DFT results

Calculations on migration of S atoms through the bulk rhodium lattice with RPBE (remark: the same calculation in r2SCAN missed its lab check) yield an excess energy of S on a substitutional site over the most favorable S configuration there of 0.00 eV, a substitutional sulfur–rhodium vacancy pair energy relative to the most stable sulfur state there of 1.12 eV and an energy difference between the S interstitial or interstitialcy and the most stable state of S there of 0.73 eV. Calculations on S diffusion along the Σ19 (331)[1-10] symmetric tilt grain boundary in fcc Cu with DFT (PBEsol) (remark: the same calculation in r2SCAN missed its lab check) yield an excess energy of S on a substitutional site over the most favorable S configuration there of 0.02 eV, a substitutional sulfur–copper vacancy pair energy relative to the most stable sulfur state there of 0.54 eV and an energy difference between the S interstitial or interstitialcy and the most stable state of S there of 0.00 eV. With r2SCAN meta-GGA, we obtain for S diffusion along the coincidence interface of Cu(111) with Si-terminated 3C-SiC(111) (matched at 13:9 surface cells, rotated by 13.9°, SiC strained by -1.4% and -1.4%) (remark: this method missed its lab check; an idealized interface) an excess energy of S on a substitutional site over the most favorable S configuration there of 0.00 eV, a substitutional sulfur–copper vacancy pair energy relative to the most stable sulfur state there of 0.75 eV and an energy difference between the S interstitial or interstitialcy and the most stable state of S there of 1.79 eV.